Calculated properties

Crystal	Space group	Case	Theory	Result	measured
Sr₄Cu₄AsPBi₂	P6̄m2, hexagonal	-	DFT (r2SCAN)	volume per atom 24.8 Å3/atom	-
ordered Ta₂.₇₅Nb₀.₂₅Cr	Pm3̄m, cubic	under uniaxial strain of +2% in the [111] direction, other dimensions fixed	DFT (r2SCAN)	density of states within about 0.4 eV of the Fermi energy 1.218 states/eV per atom; strain energy 4.939 meV atom⁻¹; uniaxial stress (tension positive) 4.829 GPa	-
ScP (scandium monophosphide)	P6̄m2, hexagonal	under uniaxial strain of +3% in the [112̄0] direction, other dimensions fixed	DFT (PBEsol)	calculated bandgap 0.00 eV	unstrained ScP (Fm-3m): band gap 1.1 eV (p to d gap)
ScPdLiAl	I4̄m2, tetragonal	-	MACE-MPA-0 (machine-learned potential)	ΔEf -0.66 eV/atom	-